According to LAK on r2SCAN geometries, a Ga atom (neighbours O at 1.82, 1.85, 1.85 and 1.87 Å; nearest metal Ga at 3.03 Å; 2.55 Å from the defect) at interstitial H (charge 0; as H on metal; nearest metals Zn at 1.7 Å, Ga at 1.9 Å, Ga at 2.6 Å, Zn at 2.8 Å and Ga at 3.4 Å) in a-GaZnO (Ga:Zn = 2:1) (remark: a learned potential made the glass; the structure isn't a minimum in HSE06; this form is never the stable one in HSE06) has a s-channel spin population in the atom's projector augmented-wave sphere of -0.002 electrons, a p-orbital spin population in the atom's PAW sphere of -0.003 electrons and a spin-up minus spin-down d occupation in the atom's PAW sphere of -0.001 electrons.

According to r2SCAN-D4//ωB97X-D3(BJ), the vapor-phase elimination of atomic I from SiFCl2I to give SiFCl2 (remark: not checked against measurements) has a dissociation energy at 0 K of 3.08 eV.

According to ωB97M-V//ωB97X-D3(BJ), gaseous SnHI3 (name: hydridotriiodotin) (remark: not checked against measurements; probably a little low, as the bonds to iodine come out too short) has an E(neutral) − E(anion) with both at the neutral equilibrium geometry of 1.06 eV and an anion VDE of 2.95 eV.

According to a collision-limit estimate on r2SCAN-D4//PBE0-D3(BJ) with Lindemann falloff, the gas-phase reaction Zn(C2H5)Br → ZnBr + C2H5 (remark: not checked against measurements) has a lg(k_upper / s⁻¹) at 300 °C, 100 Pa of N2 of -6.3.

At the rev-vdW-DF2 level, surface-bound Al(CH3)2Cl2 on aluminum-terminated Al3Ta(110) (remark: this method missed its lab check) shows a ΔE_form (ref. Al(s), CH4(g), HCl(g), H2(g)) of -2.77 eV.

According to B2GP-PLYP-D3(BJ)//ωB97X-D3(BJ), the gas-phase dissociative electron attachment e⁻ + Rh(iPr-amd)(CO) → Rh(CO)⁻ + iPr-amd (iPr-amd: N,N'-diisopropylacetamidinato) (remark: not checked against measurements) has a minimum energy thermochemically required for the reaction at 0 K of 1.93 eV.

According to CCSD(T)//PBE0-D3(BJ), the gas-phase reaction ZnI2 + HF → ZnFI + HI (remark: not checked against measurements) has a ΔH(298 K) of reaction of 83.4 kJ mol⁻¹.

According to HSE06-D3(BJ)//r2SCAN+rVV10, the etch step (*O)3GeF + HF(g) + H2O(g) → (*O)2GeF2 + *OH + H2O(g) (HF breaking the Ge-O back bond, with H2O as the proton's relay; Ge in place of the reacting Si atom) on α-cristobalite SiO2(101) with 4.9 single silanols per nm² (1.63 nm² cell) (remark: the saddle covers only a later part of the step) has a calculated electronic gap of the thin slab model at the TS geometry, counting surface states of 7.09 eV.

At the r2SCAN+rVV10 level, a near-interface O dangling bond bonded to two Hf for a-HfO2 on 1L-WSe2 (1.2 Å into the amorphous HfO2 from interface 2, total charge 0, reaction: O-H → bare O + H on a nearby anion) (remark: one path at one site in one model; only H's modes are counted; not checked against measurements) shows a ΔZPE of the forward barrier for H of -0.140 eV, a forward-barrier shift from zero-point motion with deuterium of -0.099 eV, a zero-point shift of the backward barrier, protium of -0.138 eV, a zero-point contribution to the barrier of the back reaction with deuterium of -0.098 eV, a zero-point vibrational energy (ZPVE) correction to the energy of reaction, with H of -0.001 eV and a change in reaction energy due to zero-point energy, deuterated of -0.001 eV.

At the PBEsol + non-self-consistent spin-orbit coupling on rescaled r2SCAN geometries level, a free-standing 0.8 nm thick (0001) film of MoP (P-6m2) (5 atomic layers, both faces Mo-terminated, with 5.5 Cl atoms/nm² adsorbed in an ordered layer on the top face, 300 K, current along [1-100]) (remark: not checked against measurements; the adsorbed atoms are so close that they probably repel and overlap) shows a width-normalised Sharvin conductance G_Sh/W of 7.54 G₀/nm, an area-specific ballistic conductance G_bal/A of 0.740 ×10¹⁵ S/m², a per-area ballistic conductance ratio (G/A)/(G/A)_bulk of 1.19 and an electrical conductivity normalized to the bulk value for the same constant relaxation time of 0.510.

At the ωB97X-D3(BJ) level, gaseous Ti(MeCp)F3⁻ (doublet, anion of: trifluoro(methylcyclopentadienyl)titanium) shows a minimum Ti–C distance between central atom and ligand of 2.377 angstrom, a longest center-to-ligand Ti–C distance of 2.534 angstrom, a minimum Ti–F distance between central atom and ligand of 1.864 angstrom, a longest center-to-ligand Ti–F distance of 1.895 angstrom, a smallest fluorine–titanium–fluorine angle of 97 degrees and a θ_max(F–Ti–F) of 116 degrees.

According to HSE06-D3(BJ), the band of the antisymmetric Si-C stretch of CH3 bonded to Si (mixed with the rock of CH3 bonded to Si; skeletal bend at Si bonded to two C, Cl and N; one mode per cell) at the reacting site after the step N-H* + SiMe3Cl → N-SiMe2Cl* + CH4 on β-Si3N4(0001) covered with NH2 (6.0 nm⁻²) and NH (6.0 nm⁻²) (A_cell = 1.5 nm²) (remark: such values missed their lab check in r2SCAN+rVV10; the product may have lower forms) has a ν̃_harm of 807 1/cm.

At the r2SCAN-D4//ωB97X-D3(BJ) level, gaseous BEt2 (name: diethylboron) (remark: not checked against measurements) shows a first vertical ionization energy of 7.20 eV, an E(neutral) − E(anion) with both at the neutral equilibrium geometry of -0.09 eV, an EA_adiab of 0.08 eV and an anion VDE of 0.27 eV.

At the ωB97X-D3(BJ) level, gaseous ScF3 (name: scandium trifluoride) shows a Hirshfeld partial charge on scandium of 0.99 e and a Hirshfeld charge per F atom of -0.33 e.

According to rev-vdW-DF2//r2SCAN+rVV10, the etch step *WF4 + *F → WF5(g) (the W is an adatom, and takes F from the terrace) on W(110) + 3.5 F nm⁻² (terrace) (A = 1.13 nm² per surface cell) (remark: not checked against measurements; the reference surface isn't in its lowest form; the surface rearranged as it relaxed) has an E_a of 0.81 eV and a reverse barrier from an intermediate of 0.15 eV.

According to transition-state theory on r2SCAN+rVV10, the reaction O-H* + MoCl5 → O-MoCl4* + HCl at a full inhibitor layer of acetylacetone (enol) (bound by Hacac + OH* → C5H7O2* + H2O; 3.3 per nm²), less one molecule per cell, on amorphous HfO2 with 6.7 OH per nm² (1.19 nm² cell, gas at 10 Pa) (remark: not checked against measurements; one patch of a glass that a learned potential made; with estimated vibrations) has an Arrhenius activation energy for reaction from the adsorbed state (400 °C) of 0.47 eV, a base-10 logarithm of the Arrhenius A factor for reaction from the adsorbed precursor state in s⁻¹ at 400 °C of 12.0, a log10 of the rate constant from the adsorbed state in s⁻¹ at 400 °C of 8.5, a log10(k_rev/s⁻¹) at 400 °C of 6.7 and a log10 of the reactive sticking probability at 400 °C of -3.0.

At the r2SCAN level, the Σ29 (730)[001] symmetric tilt grain boundary in bcc Fe (remark: r2SCAN probably overstates its magnetism) shows a distance from the center of the largest interstitial hole to the nearest nucleus of 2.01 angstrom.

At the LC-ωPBE-D3(BJ)/SMD//B3LYP-D4 with no outer waters level, WO2(OH)2(H2O)2 + C6H6O3 = WO2(C6H5O3)(OH)(H2O) + 2 H2O (aqueous) (ligand, in any protonation state: maltolate) (remark: not checked against measurements, and ωB97M-V/SMD's mean absolute error on binding constants is 8.1 log units) shows a decadic logarithm of K_eq at 25 °C of 8.0.

According to harmonic transition-state theory on rev-vdW-DF2, the reaction cyclo[C(CH2CH3)CH2CH2CHCH]* → EtCpH* + H* on Si-terminated NiSi2(111) (EtCpH: 1-ethylcyclopentadiene) (remark: this method missed its lab check on barriers; the barrier may be too low, as DFT didn't follow the whole path) has a log10(k_f/s⁻¹) at 200 °C of 1.7, a log10(k_f/s⁻¹) at 300 °C of 3.6, a log10(k_f/s⁻¹) at 400 °C of 5.0 and a log10(k_rev/s⁻¹) at 300 °C, per site at unit coverages of 5.5.

According to optB88-vdW//rev-vdW-DF2, the dissociation of adsorbed CHCHCHC into adsorbed CCHCHC and H on Rh(111) (remark: the same calculation in rev-vdW-DF2 missed its lab check) has an energy barrier for the surface reaction from the adsorbed initial state of 0.38 eV.

At the transition-state theory on r2SCAN+rVV10 (no better than guessing on published processes) level, the initial uptake of tricarbonyl(trimethylenemethane)ruthenium after the inhibitor acetylacetone (enol) (100 Pa; a layer with a one-molecule gap in each cell wherever it stays) on bare Ru(0001) versus hydroxylated monoclinic ZrO2(-111), with 4.5 bridging OH per nm² (precursor at 10 Pa) (remark: this method missed its lab check on sticking probabilities; first steps on ideal surfaces, not a film's selectivity; the limits are for a further step that takes 1 s or no time; this approach missed its lab check on selectivity; uptake on Ru(0001) is rough; uptake on ZrO2 may be too low) shows a lower bound on the uptake rate on Ru(0001) relative to that on ZrO2 at 150 °C, as log10 of 16.6, a lower bound on the uptake rate on Ru(0001) relative to that on ZrO2 at 250 °C, as log10 of 14.3, a lower bound on the uptake rate on Ru(0001) relative to that on ZrO2 at 350 °C, as log10 of 12.6, an upper bound of log_10(r_Ru(0001)/r_ZrO2), r = uptake rate, at 150 °C of 19.8, an upper bound of log_10(r_Ru(0001)/r_ZrO2), r = uptake rate, at 250 °C of 18.4 and an upper bound of log_10(r_Ru(0001)/r_ZrO2), r = uptake rate, at 350 °C of 16.1.

According to r2SCAN+rVV10, anatase-type TiO2 with Ti-site co-doping by 1 Er and 1 Ta per 8 formula units (lowest in energy of the arrangements tried, cell shape and volume relaxed, space group P1) (remark: not checked against measurements) has a ⟨Ti–X⟩ bond length of 1.940 angstrom, a CN_eff(Ti) of 5.7, a ⟨Er–X⟩ bond length of 2.186 angstrom, a CN_eff(Er) of 5.8, a ⟨Ta–X⟩ bond length of 1.972 angstrom and a CN_eff(Ta) of 5.9.

According to ωB97X-D3(BJ), the reactant complex (RC) of the oxidative addition RhCl(CO)2(g) + Si2H6(g) → Rh(SiH3)2Cl(CO)2(g) (total electron spin 0) has an entropy difference ΔS vs. free reactants (298 K, 1 bar) of -157.8 J/(mol K), a length of the additional Rh-H bond between the two reactants of 1.70 angstrom, a Rh-H Mayer bond order (extra bond between the reactants) of 0.40 and a sum of Hirshfeld charges on the atoms of the first reactant of -0.02 e.

According to ωB97M-V//ωB97X-D3(BJ), the gas-phase dissociative electron attachment e⁻ + ZnMe(NEtMe) → Zn(NEtMe)⁻ + CH3 (remark: not checked against measurements) has a minimum energy thermochemically required for the reaction at 0 K of 1.91 eV.